| crystal | symmetry | functional | tuned share of exact exchange at short range [%] | spread of the Wannier function that it's tuned on [Å²] |
|---|---|---|---|---|
| SrCu2O2 | I41/amd | an optimally tuned hybrid (PBE-based) | 27.8 | 0.90 |
| In3SbS6 | P21/m | an optimally tuned hybrid (PBE-based) | 26.1 | 2.43 |
| LaIn3S6 | P21/m | an optimally tuned hybrid (PBE-based) | 24.2 | 2.40 |
| YAl₂N₃ | Cmc2₁ | an optimally tuned hybrid (PBE-based) | 25.1 | 1.71 |
| Cu₂MgSnTe₄ | I4̄2m | an optimally tuned hybrid (PBE-based) | 32.7 | 3.06 |
| Cd3Se2S | Cc | an optimally tuned hybrid (PBE-based) | 34.0 | 2.81 |
| RbCuHfS₃ | Cmcm | an optimally tuned hybrid (PBE-based) | 30.0 | 2.34 |
| GeSiO₄ | I4̄ | an optimally tuned hybrid (PBE-based) | 35.7 | 1.56 |
| InGaSe₂ | P3m1 | an optimally tuned hybrid (PBE-based) | 25.1 | 2.85 |
| CuAl₃P₂Se₂ | P4̄m2 | an optimally tuned hybrid (PBE-based) | 27.7 | 0.67 |
| CsAsSe₃ | P2₁ | an optimally tuned hybrid (PBE-based) | 34.5 | 2.74 |
| zinc-blende cadmium monosulfide | F4̄3m | an optimally tuned hybrid (PBE-based) | 29.7 | 2.77 |
| chalcopyrite copper gallium ditelluride | - | an optimally tuned hybrid (PBE-based) | 27.8 | 7.45 |
| bismuthinite (bismuth sulphide) | Pnma | an optimally tuned hybrid (PBE-based) | 19.3 | 3.13 |
| wurtz-stannite CZSiS | - | an optimally tuned hybrid (PBE-based) | 26.1 | 3.69 |
| BaSrMgTeO₆ | F4̄3m | an optimally tuned hybrid (PBE-based) | 26.6 | 1.63 |
| BaZn₂O₃ | Cmc2₁ | an optimally tuned hybrid (PBE-based) | 24.4 | 1.50 |
| BaTe2O6 | Cmcm | an optimally tuned hybrid (PBE-based) | 26.0 | 1.00 |
| KTiIO6 | P312 | an optimally tuned hybrid (PBE-based) | 24.8 | 1.50 |
| Lu₆In₅SbO₁₈ | Cm | an optimally tuned hybrid (PBE-based) | 24.2 | 8.68 |
| In₂HfF₆ | P3̄m1 | an optimally tuned hybrid (PBE-based) | 44.0 | 3.67 |
| ZnAl₄S₇ | Pmn2₁ | an optimally tuned hybrid (PBE-based) | 40.1 | 1.93 |
| CaAsS₃ | P2₁/c | an optimally tuned hybrid (PBE-based) | 28.6 | 2.10 |
| silver metagermanate | P2₁2₁2₁ | an optimally tuned hybrid (PBE-based) | 39.1 | 0.72 |